Simulation summary

1. HfF4 adsorbed on TiN(111), with a full layer of NH in the places of the next N, coverage 1.08 per nm², intact: r2SCAN+rVV10 (remark: not checked against measurements; an idealized termination) electronic adsorption energy ΔE_ads, exothermic negative -1.46 eV
2. B(NMe2)3 adsorbed on bare Cu(111), undissociated, 1.14 molecules/nm²: r2SCAN+rVV10 (remark: this method missed its lab check) electronic adsorption energy ΔE_ads, exothermic negative -1.00 eV
3. SF4 adsorbed on the hydroxylated monoclinic HfO2 (-111) surface (2.3 terminal OH/nm² and 2.3 bridging OH/nm²), undissociated, 0.76 molecules/nm²: r2SCAN+rVV10 in VASP (remark: not checked against measurements; partly dissociated, with a bond stretched by over 18%; at best metastable, as a reacted form is lower in r2SCAN+rVV10) electronic adsorption energy ΔE_ads, exothermic negative -1.31 eV
4. trifluoroacetylacetone (enol) adsorbed on hydroxylated monoclinic ZrO2(-111), with 4.5 bridging OH per nm², undissociated, 0.75 molecules/nm²: r2SCAN+rVV10 (remark: not checked against measurements; at best metastable, as a reacted form is lower in r2SCAN+rVV10; a bond of the surface opens) electronic adsorption energy ΔE_ads, exothermic negative -1.70 eV
5. chd adsorbed on Ru(0001) precovered with 1.9 (EtCp) per nm², 1.59 nm² cell, chd: 1,3-cyclohexadiene: RPBE//rev-vdW-DF2 (remark: the same calculation in rev-vdW-DF2 missed its lab check on clean surfaces) adsorbate binding energy (negative = attractive) -0.14 eV
6. Si2H6 adsorbed on β-Si3N4(0001) with 6.0 NH2 and 6.0 NH per nm², coverage 0.67 per nm², intact: HSE06-D3//r2SCAN+rVV10 (remark: not checked against measurements) electronic adsorption energy ΔE_ads, exothermic negative -0.44 eV
7. HN(CH3)2 on Si-terminated RhSi(011) in the MnP structure, indexed with b < a < c: RPBE//rev-vdW-DF2 (remark: the same calculation in rev-vdW-DF2 missed its lab check) adsorbate binding energy (negative = attractive) -0.81 eV, E_f [CH4(g)/NH3(g)/H2(g) reference] 1.39 eV
8. MoCp(CO)2(NO) adsorbed on Mo(110) precovered with 1.7 (Cp) per nm², supercell area of 1.75 nm²: r2SCAN+rVV10//rev-vdW-DF2 (remark: the same calculation in rev-vdW-DF2 missed its lab check on clean surfaces; an adsorbed state may be short-lived; it may split as it lands) adsorbate binding energy (negative = attractive) -6.96 eV
9. MoO2Cl2 on the fully Si–CH3 terminated Si(111) surface, undissociated, 0.87 molecules/nm²: rev-vdW-DF2//r2SCAN+rVV10 (remark: not checked against measurements; the gap nearly closes, so it's sensitive to the cell and method) electronic adsorption energy ΔE_ads, exothermic negative -0.32 eV
10. tBuNH2 adsorbed on bare W(110), undissociated, 0.88 molecules/nm²: r2SCAN+rVV10 (remark: this method missed its lab check) electronic adsorption energy ΔE_ads, exothermic negative -1.60 eV
11. atomic O adsorbed on bare β-Ga2O3(010), coverage 0.73 per nm²: rev-vdW-DF2//r2SCAN+rVV10 (remark: not checked against measurements; its spin isn't that in which it was relaxed; the gap nearly closes, so it's sensitive to the cell and method; the surface is metastable, as it has a lower form) electronic adsorption energy ΔE_ads, exothermic negative -3.11 eV, E_ad referenced to 0.5 O2 -0.03 eV
12. PH3 adsorbed on the Al/Ir-terminated IrAl(110) surface: r2SCAN+rVV10//rev-vdW-DF2 (remark: the same calculation in rev-vdW-DF2 missed its lab check) adsorbate binding energy (negative = attractive) -2.08 eV
13. NMe3 adsorbed on bare Ge(100), with buckled dimers (p(2×2)), undissociated, 0.78 molecules/nm²: RPBE-D3//r2SCAN+rVV10 (remark: the same calculation in r2SCAN+rVV10 missed its lab check) electronic adsorption energy ΔE_ads, exothermic negative -1.09 eV
14. clean NiSi(010) with adsorbed H2Se, face indexed in Pnma with b the shortest axis, undissociated, 0.89 molecules/nm²: RPBE (remark: not checked against measurements; the thin slab distorts; the surface is metastable, as it has a lower form; at best metastable, as a reacted form is lower in r2SCAN+rVV10) electronic adsorption energy ΔE_ads, exothermic negative -0.31 eV
15. ClF adsorbed on α-cristobalite SiO2(101) with 4.9 single silanols per nm², coverage 0.61 per nm², intact: r2SCAN+rVV10 (remark: this method missed its lab check) electronic adsorption energy ΔE_ads, exothermic negative -0.55 eV
16. SnCl4/a-Al2O3 with 7.2 surface OH groups per nm², undissociated, 0.90 molecules/nm²: rev-vdW-DF2//r2SCAN+rVV10 (remark: not checked against measurements; one small patch, and a learned potential made the glass; the surface is metastable, as it has a lower form) electronic adsorption energy ΔE_ads, exothermic negative -1.24 eV